{"compound": "bare TiN(100)", "system": "surface Ti atom (bonded to H and 5 N; 0.1 Å above the adsorbate-free surface's top heavy atom) beside the adsorbed product of the step MeOH → OMe* + H* (MeOH dissociates at a bond to H), coverage 0.86 per nm²", "method": "r2SCAN on r2SCAN+rVV10 geometries", "remark": "the program warned about the relaxation's electronic state; the product may have lower forms", "Bader charge of Ti (ground state) [e]": 1.89, "Bader charge of Ti (with the core hole, counting its charge) [e]": 1.50}
{"compound": "pristine C54 TiSi2(001)", "system": "surface Ti atom (bonded to 7 Si, and to S of the adsorbate; 0.1 Å below the adsorbate-free surface's top heavy atom) beside adsorbed atomic S, adsorbate coverage of 0.64 per nm²", "method": "r2SCAN on r2SCAN+rVV10 geometries", "remark": "the thin slab distorts; the surface is metastable, as it has a lower form", "Bader charge of Ti (ground state) [e]": 1.23, "Bader charge of Ti (with the core hole, counting its charge) [e]": 0.84}
{"compound": "rhodium aluminide", "space_group": "Pm-3m, cubic", "system": "substitutional Ti on the Rh site", "method": "DFT-r2SCAN", "Bader charge of Ti [e]": 0.86, "magnetic moment of Ti [μB]": 1.32, "relaxation volume [Å³]": 5.4, "shortest Ti-Al distance [Å]": 2.64, "shortest Ti-Rh distance [Å]": 2.98}
{"compound": "clean Cu(100)", "system": "Ti atom (in C6H18N3Ti; bonded to 3 N, and to 3 Cu of the surface) of the adsorbed product of the step Ti(NMe2)4 → Ti(NMe2)3* + NMe2*, adsorbate coverage of 0.99 per nm²", "method": "r2SCAN on r2SCAN+rVV10 geometries", "remark": "the product may have lower forms", "Bader charge of Ti (ground state) [e]": 1.82, "Bader charge of Ti (with the core hole, counting its charge) [e]": 1.43, "adsorbate's gain of Bader electrons with the core hole (which overstates the charge transfer)": 1.13}
{"compound": "clean (101) face of TiO2 in the anatase structure", "system": "surface Ti atom (bonded to 5 O, and to N of the adsorbate; 0.3 Å below the adsorbate-free surface's top heavy atom) beside the adsorbed product of the step Ta(NMe2)5 → Ta(NMe2)4* + NMe2*, adsorbate coverage of 0.86 per nm²", "method": "r2SCAN on r2SCAN+rVV10 geometries", "remark": "the product may have lower forms; less sure, as electrons probably drifted into a level that the hole pulls down", "Bader charge of Ti (with the core hole, counting its charge) [e]": 2.02}
{"compound": "metallic silver", "space_group": "Fm-3m, cubic", "system": "Ti diffusion via vacancies, replacing silver, with a silver-site vacancy as its partner", "method": "DFT-r2SCAN", "Bader charge of Ti (at the transition state) [e]": 1.28, "magnetic moment of Ti (at the transition state) [μB]": 1.57, "relaxation volume (at the transition state) [Å³]": -2.7, "shortest Ti-Ag distance (at the transition state) [Å]": 2.68}
{"compound": "interstitial Ti in amorphous ZrB2", "system": "initially placed in the largest voids and relaxed, averaged over sites", "method": "DFT-r2SCAN", "remark": "a learned potential made the glass", "Bader charge of Ti (at rest) [e]": 1.13, "Bader volume of Ti (at rest) [Å³]": 10.6, "magnetic moment of Ti (at rest) [μB]": 0, "distance from Ti to its nearest atom (at rest) [Å]": 2.17}
{"compound": "(101) surface of α-cristobalite SiO2 bearing 2.4 trimethylsiloxy and 2.4 OH groups per square nanometer", "system": "Ti atom (bonded to 4 F, and to O of the surface) of intact adsorbed TiF4, adsorbate coverage of 0.61 per nm²", "method": "r2SCAN on r2SCAN+rVV10 geometries", "remark": "one of several forms of this termination", "Bader charge of Ti (ground state) [e]": 2.41}
{"compound": "monoclinic zirconium(IV) oxide", "space_group": "P21/c, monoclinic", "system": "Ti–C complex (Ti_{Zr}–C_{O}), charge +2, on the O site with 3 Zr at 2.05 to 2.16 Å, atom: Ti with 6 O at 1.95 to 2.34 Å and 1 C at 1.98 Å, part of the defect", "method": "DFT-r2SCAN", "Bader charge of Ti (ground state) [e]": 2.08}
{"compound": "columbium carbide", "space_group": "Fm-3m, cubic", "system": "substitutional Ti on the Nb site", "method": "DFT-r2SCAN", "Bader charge of Ti [e]": 1.77, "magnetic moment of Ti [μB]": 0, "relaxation volume [Å³]": -2.1, "shortest Ti-C distance [Å]": 2.20}